Computed values

alpha-SnO (P4/nmm), Si_O defect, optimal growth conditions for doping, Si at -3.29 eV and O at -2.93 eV on a chemical-potential scale where the pure elements are 0 / r2SCAN+rVV10 with HSE06 band edges (remark: an unsure finite-size correction; the defect may not keep this charge in a larger cell; not checked against measurements) / formation energy at the VBM for charge state -1: 7.89 eV
Hf0.5Zr0.5O2:Ge (Pca2₁, Ge on 6.25% of cation sites), (001) film, biaxial strain ε = +1%, one Hf15Zr15Ge2O64 quasirandom cell, lowest-lying unconstrained +P to −P path found, 32 f.u. / r²SCAN (remark: not checked against measurements; the path passes a structure below both polar states) / ferroelectric switching energy barrier: 1.1 meV per formula unit
Cu2O(100) slab with 5.6 bridge-bonded OH per nm² (native Cu oxide model), reaction Ru(EtCp)(dmpd) → C14H19Ru* + H* (by C-H scission; Ru(EtCp)(dmpd) = (2,4-dimethylpentadienyl)(ethylcyclopentadienyl)ruthenium), 1.43 nm² supercell / r2SCAN+rVV10 (remark: this method missed its lab check on barriers; crowded by its periodic images) / reaction barrier from the adsorbed state: 1.58 eV
the reaction Ru(acac)2(CO)2(g) + 1/3 Si3H8(g) → RuSi(s) + 2 CH3CHO(g) + 2 C2H4(g) + 4 CO(g) + 1/3 H2(g), acac: acetylacetonate / rev-vdW-DF2 (remark: this method missed its lab check, putting depositions too far uphill) / ΔE_el for the reaction: 4.96 eV / Gibbs reaction energy at 200 °C, all gases at 1 bar each: -0.71 eV / Gibbs reaction energy at 300 °C, all gases at 1 bar each: -1.79 eV / Gibbs reaction energy at 400 °C, all gases at 1 bar each: -2.86 eV
Σ19 (331)[1-10] symmetric tilt grain boundary in diamond-cubic Ge / HSE06 (remark: not checked against measurements) / specific grain boundary energy: 0.273 J m⁻²
gas-phase reaction Pb(OEt)2 → Pb(OH)(OEt) + C2H4 / PBE0-D3(BJ) (remark: not checked against measurements) / enthalpy of reaction at 298 K: 65.8 kJ mol⁻¹ / ΔS of reaction at T = 298 K and p = 1 bar: 157 J/(mol K)
substitutional Ni at the Co site 3.0 Å below the Co/Si-terminated CoSi(100) surface / rev-vdW-DF2 (remark: this method missed its lab check on pure metals) / E_segr from a like site at 4.3 Å depth to this site (negative if exothermic): -0.03 eV
Ru(0001) surface with a 1/4 ML p(2×2) oxygen adlayer in hcp hollow sites, N atom (bonded to 3 C and Al) of intact adsorbed AlH3(NMe3), adsorbate coverage of 0.99 per nm² / r2SCAN on r2SCAN+rVV10 geometries (remark: at best metastable, as a reacted form is lower) / Q_Bader of N (ground state): -1.24 e
non-crystalline In-Zn oxide of metal composition In:Zn = 1:3, Zn atom (bonded to 4 O; 3.21 Å from the defect) at an O vacancy (charge +2; the missing O was bonded to 2 In and 2 Zn; nearest metals In at 1.6 Å, Zn at 2.8 Å, In at 2.8 Å, Zn at 3.2 Å and Zn at 3.2 Å) / r²SCAN (remark: such values missed their lab check; a learned potential made the glass; includes a lasting rearrangement of the glass) / ⁶⁷Zn NQCC (C_Q): 13.6 MHz / quadrupole asymmetry parameter η: 0.49
hexagonal BN, As_B defect / DD-RSH-CAM (remark: a charge may not be stable) / (+2/+1) thermodynamic transition level above the valence band edge: 1.37 eV / (+2/+1) thermodynamic transition level below the conduction band edge: 5.36 eV / (+1/0) thermodynamic transition level above the valence band edge: 1.59 eV / donor ionization energy (+1/0): 5.14 eV
Ba-doped monoclinic ZrO2 (P21/c) with Ba on 3.12% of cation sites and charge-compensating vacancies on 1.56% of O sites, in-plane cell vectors of the polar phase's (111) plane scaled by +2% biaxial strain, own orientation of lowest energy, one special quasi-random Zr31BaO63 cell / HSE06 on r2SCAN+rVV10 geometries (remark: not checked against measurements) / calculated band gap (counting any defect levels): 5.32 eV
zinc-blende GeSi, Pt_Ge defect, ordered host, defect in charge state 0 / r2SCAN + T-matrix (remark: not checked against measurements; rough, as its electronic state depends on the k-points; the real, disordered material conducts heat much less well; rough, as an atom is too loosely held to be harmonic) / resonant frequency of phonon–defect scattering: 0.67 THz
intermetallic YPb3 (Pm-3m) / r2SCAN + Boltzmann transport with electron-phonon scattering (remark: this method missed its lab check on Hall coefficients for a constant mean free path; may not be converged) / normal Hall coefficient at 295 K (low field, negative for n-type conduction): 0.263 ×10⁻¹⁰ m³/C / phonon-limited Hall mobility μ_H at 295 K: 0.94 cm2/V·s
gaseous ZrHCl3, name: trichlorohydridozirconium / ωB97X-D3(BJ) / zero-point vibrational energy: 0.270 eV / lowest harmonic frequency: 95 1/cm / maximum harmonic vibrational wavenumber: 1788 1/cm
NH2/NH-terminated β-Si3N4(0001) with 6.0 NH2 nm⁻² and 6.0 NH nm⁻², N atom (in Cl2H3HfN2; bonded to H, N and Hf) of the adsorbed product of the step N-HfCl3* + N2H4 → N-HfCl2(NHNH2)* + HCl (earlier: HfCl4 binds at N-H and loses Cl as HCl), adsorbate coverage of 0.67 per nm² / r2SCAN+rVV10 (remark: the product may have lower forms) / d_N-H: 1.01 angstrom / nitrogen–nitrogen bond length: 1.44 angstrom / d_N-Hf: 2.14 angstrom / height above the topmost non-hydrogen atom of the adsorbate-free surface: 1.8 angstrom
aqueous cleavage of the Ti-N bond of Ti(OOH)(OH)2-NHTi(OH)3 (a cluster model of titanium nitride in peroxide) by H2O2 (keeping its O-O bond), microsolvated by 3 extra waters, 1 mol/L etchant, metal binds the entering ligand first / ωB97M-V/C-PCM//B3LYP-D4 (remark: this method missed its lab check; the metal has fewer neighbors than in many solids, so may react far more easily than its film; the metal may hold too few waters; ωB97M-V's barriers on metals are below measured ones; forms with a further bridge, which can be much lower, were left out) / largest free energy barrier at 25 °C measured from the reactants or any preceding minimum: 57.8 kJ mol⁻¹ / log10 of the Eyring rate constant per bond (s⁻¹) at 25 °C and 1 M etchant: 2.7
α-quartz SiO2 (P3_221), F_O-B_Si complex, q = 0 / r²SCAN (remark: such values missed their lab check) / initial-state O 1s core-level shift ΔE_B with respect to the perfect crystal for the atom at 1.8 Å from the defect centre: -0.08 eV / initial-state O 1s core-level binding-energy shift relative to the perfect crystal (single atom 1.9 Å from the defect center, lower value of the 2 inequivalent sites at that distance): -0.10 eV / O 1s BE(defective) − BE(pristine), initial state only, single atom, higher-valued of 2 kinds of site at 1.9 Å from the defect centre: -0.04 eV / initial-state Si 2p core-level shift ΔE_B with respect to the perfect crystal for the atom at 2.6 Å from the defect centre: 0.30 eV / initial-state Si 2p core-level shift ΔE_B with respect to the perfect crystal for the atom at 3.0 Å from the defect centre: 0.04 eV / initial-state O 1s core-level shift ΔE_B with respect to the perfect crystal for the atom at 3.1 Å from the defect centre: 0.17 eV
magnesium oxide (MgO) (Fm-3m), (110) face, Mg site 0.10 Å under the highest surface atom, stepped slab, 16.3 Å thick, 4.20 × 5.93 Å² cell / r²SCAN / net Bader charge: 1.67 e / minimum Mg-O distance: 1.973 angstrom
one excess Ge atom in methyl-terminated silicate glass (SiCOH) having 2 methyl groups per 3 Si atoms, mean over the most stable site of each cell / PBEsol on r2SCAN geometries (remark: not checked against measurements; the glass is a bond-switching model) / (+2/0) thermodynamic transition level above the valence band edge: 1.65 eV
AlN (P63mc), ordered alloy with Zn on 1 of 8 Al sites, wurtzite structure, neutral Al7ZnN8 cell of symmetry P3m1, in shear on (10-10) along [-12-10], other stresses relaxed / RPBE (remark: not checked against measurements; the magnetic moment jumps along the path; earlier instabilities weren't tested) / theoretical shear strength at the first true-stress peak: 15.4 GPa / engineering shear strain γ at the ideal shear strength: 24.5 % / ideal shear strength change (τ_alloy − τ_host)/τ_host: -14.2 %
low-density a-InGaZnO4 model with ρ = 4.75 g·cm⁻³, O atom (bonded to 2 Ga and 1 Zn; 3.44 Å from the defect) at interstitial H (charge -1; as a hydroxyl; nearest metals Ga at 2.6 Å, In at 2.9 Å, In at 3.0 Å, Ga at 3.8 Å and Zn at 3.8 Å) / LAK on r2SCAN geometries (remark: such values missed their lab check; a learned potential made the glass; metals trap two of the electrons, and in HSE06 such forms are almost never as stable as charge +1) / ¹⁷O QCC (C_Q): 4.98 MHz
vitreous Y2Si2O7, reaction Si-O + H2O → Si-OH + H-O of one molecule with one Si-O bond, one site chosen for a low-lying TS, bond length 1.62 Å, attacked Si neighbors: 4 O, leaving O neighbors: 1 Si + 2 Y, angles to the bond: 94°, 126° / rev-vdW-DF2 on r2SCAN+rVV10 geometries (remark: barely checked against measurements; a learned potential made the glass; other bonds change too; probably about 0.2 eV too low, to judge by coupled cluster on molecules; the search is unsure in glasses with a metal; the attacked bond doesn't fully break) / transition-state energy relative to the gas-phase molecule and pristine glass: 0.34 eV
reaction Ir(CO)(PF3)(g) + e⁻ → Ir(CO)(g) + PF3⁻(g) / ωB97M-V//ωB97X-D3(BJ) (remark: not checked against measurements) / 0 K thermochemical limit for the reaction: 2.20 eV
Al-terminated RuAl(100) with one Ru atom 1.3 Å below the surface replaced by I / r2SCAN+rVV10 on rescaled rev-vdW-DF2 geometries (remark: the same calculation in rev-vdW-DF2 missed its lab check on pure metals; metastable, as the impurity lies over 1 eV lower away from the site) / I_Ru defect formation energy with chemical potentials fixed by gas-phase HI minus ½ H2 for I and the elemental solid for Ru: 5.27 eV / E_segr from a like site at 4.3 Å depth to this site (negative if exothermic): 1.19 eV
dissociation of cyclic CH(SiCl)CHCHCHCH* into (Cp)* + SiCl* on Ni/Si-terminated NiSi(111) / rev-vdW-DF2 (remark: the saddle has no imaginary mode on a rigid slab) / silicon-carbon distance in the activated complex (bond being broken): 2.81 angstrom / net Bader charge on the adsorbate in the activated complex: -1.43 e / zero-point energy correction to the forward activation energy: 0.01 eV
180° DW on (11-20) in wurtzite-type Al0.583Mg0.208Hf0.208N, inversion domain boundary of armchair type, one random atomic arrangement on 240 sites, no configurational averaging / r2SCAN on r2SCAN+rVV10 geometries (remark: not checked against measurements) / domain wall energy density: 224 mJ/m² / mean domain-wall motion barrier (rigid planar wall, one step): 163 mJ/m²
a-InGaZnO (In:Ga:Zn = 1:4:1), O atom (neighbours Ga at 1.84 Å (which has 4 O), Ga at 1.90 Å (5 O), Ga at 1.91 Å (3 O); 2.96 Å from the defect) at an O vacancy (charge 0; the missing O was bonded to 1 In and 2 Ga; nearest metals Ga at 1.3 Å, Ga at 1.7 Å, In at 2.5 Å, Ga at 3.1 Å and Ga at 3.4 Å) / HSE06 ΔSCF on r2SCAN geometries (remark: not checked against measurements; a learned potential made the glass) / O 1s core-level binding energy shift relative to the O average in the defect-free film: 0.27 eV
O interstitial in amorphous In-Ga-O (In:Ga = 1:2), where the defect of charge 0 is a peroxide species, first O coordinated to Ga at 1.95 Å and In at 2.25 Å, second to Ga at 1.97 Å and In at 2.30 Å, E_F at the bottom of the conduction band, with respect to 1/2 O2 / DD-PBE0 (remark: a learned potential made the glass; not checked against measurements, and a related check on crystals missed; a single hole may be bound too weakly; one site in one model; includes a lasting rearrangement of the glass; a lower form of another sort isn't counted) / energy of formation for charge state -1: -0.18 eV
gas-phase reaction NbCl5(NHMe2) → NbCl5 + HNMe2 / ωB97M-V//PBE0-D3(BJ) (remark: not checked against measurements) / ΔH_diss(298 K) of the bond: 118.9 kJ mol⁻¹ / ΔG_rxn at 298 K and 1 bar: 68 kJ mol⁻¹ / ΔG_rxn at 500 K and 1 bar: 32 kJ mol⁻¹ / ΔG_rxn at 700 K and 1 bar: -2 kJ mol⁻¹
Cu (Fm-3m), Al-Si pair (Al on Cu's site and Si on Cu's site), 108-site supercell, pair separation 2.70 Å, lattice-site separation 2.53 Å, 4 common host neighbors / RPBE on rescaled r2SCAN geometries (remark: the same calculation in r2SCAN missed its lab check on indium's pairs in Cu and Ag) / binding energy (positive for attraction): -0.110 eV
(0001)-oriented α-Al2O3 with its surface hydroxylated to 15.3 bridging OH per nm², C atom (in C2H5S; bonded to 3 H and C) of the adsorbed product of the step OH* + EtSH → SEt* + H2O, adsorbate coverage of 0.73 per nm² / HSE06 ΔSCF on r2SCAN+rVV10 geometries (remark: not checked against measurements; the product may have lower forms) / E_b(C 1s) − E_b(1s of C bonded to 3 H and C in gaseous EtSH): -1.74 eV
tantalum rhenium silicide (TaReSi) (P-62m), DFT-r2SCAN optimised crystal structure / r2SCAN+SOC / Sharvin conductance per unit area through the (0001) plane: 0.486 ×10¹⁵ S/m² / Sharvin conductance per unit area through the (10-10) plane: 0.342 ×10¹⁵ S/m² / Sharvin conductance per unit area through the (11-20) plane: 0.346 ×10¹⁵ S/m² / Sharvin conductance per unit area through the (10-11) plane: 0.477 ×10¹⁵ S/m²